Computed values

With r2SCAN, we obtain for a (010)-oriented surface of zinc telluride (ZnTe) [#59] (19.8-Å-thick slab) a surface energy of 0.16 J m-2. Experiment gives ZnTe (F-43m) a surface energy of 0.56 J/m² ((110) face, fracture energy, fracture experiments).